| Crystal | System | Theory | Remark | Result |
|---|---|---|---|---|
| P21/c Hf0.5Zr0.5O2 co-doped with 12.5% Al and 6.25% Ti on the cation sublattice, charge-compensated by vacancies on 3.12% of O sites | 0 GPa, Hf13Zr13Al4Ti2O62 quasirandom supercell, single configuration | r²SCAN+rVV10 | - | tr(ε^S)/3 (static, relative) 18.6; smallest eigenvalue of the static εr tensor at zero strain change 15.9; intermediate principal component of the static permittivity tensor (clamped) 18.9; highest principal static k value at fixed strain 20.9 |
| the gas-phase dissociative ionization e⁻ + WF5(OEt) → WF4(OEt)⁺ + F + 2 e⁻ | - | ωB97M-V//ωB97X-D3(BJ) | not checked against measurements | reaction threshold energy from thermochemistry at 0 K 12.72 eV |
| aqueous reaction H2O + H8O13Si8 (SMILES O[Si]12O[SiH]3O[SiH]4O[SiH]5O[SiH](O3)O[SiH](O[SiH](O5)O[SiH](O4)O1)O2) → H10O14Si8 (SMILES O[SiH]1O[SiH]2O[SiH]3O[SiH](O1)O[SiH]1O[SiH](O3)O[SiH](O2)O[Si](O)(O)O1) | non-ionized species at 1 mol·L⁻¹ in pure water, solvent not modeled explicitly | PBE0-D3(BJ)/SMD//B3LYP-D4 | checked against only a few measurements | change in Gibbs energy on reaction at 25 °C 20.4 kJ/mol |
| amorphous 5:1:3 indium-gallium-zinc oxide | O atom (bonded to 3 In and 1 Zn at 1.94 to 2.31 Å), sample 4, generated by quenching, no defect introduced | LAK on r²SCAN geometries | such values missed their lab check; a learned potential made the glass | ¹⁷O quadrupole coupling C_Q (eQV_zz/h) 2.51 MHz |